Calculated properties

At the rMGGAC level, BeHgS2 (I-42d, #122) shows a theoretical band gap of 2.44 eV. At the HSE level, Ba2AuP (R3m, #160) shows a theoretical band gap of 1.28 eV. At the HSE level, ScHfCu4 (P4/mmm) shows a theoretical band gap of 0.00 eV. According to GGA-PBEsol, SiWO5 (Amm2) has a theoretical band gap of 0.00 eV. At the HSE level, CdGa4As4S (R3m, #160) (lattice fixed to that of ZnGa4As4S) shows a theoretical band gap of 1.67 eV. At the DD-r2SCANH level, MgTl2Cl4 (C2/m, #12) shows a theoretical band gap of 5.21 eV. According to MS2, Ba2CuAgGe6 (Amm2, #38) has a theoretical band gap of 0.00 eV. According to rVV10, Ta2WSnS8 (P3m1, #156) has a theoretical band gap of 0.00 eV. According to LAK, Heusler MnCo2Si (Fm-3m) (-1% biaxial strain in the (001) plane) has a theoretical band gap of 0.00 eV. Experiment gives unstrained MnCo2Si (full-Heusler, Fm-3m) a band gap of 0 eV (metallic, no gap). According to HSEsol, ZrPdNiGe (F-43m, #216) has a theoretical band gap of 0.00 eV. According to HSE, YScCO (P6_3mc, #186) (lattice fixed to that of YAlCO) has a theoretical band gap of 2.52 eV. According to HSE, Ir4In4AlB (C2/m) has a theoretical band gap of 0.00 eV.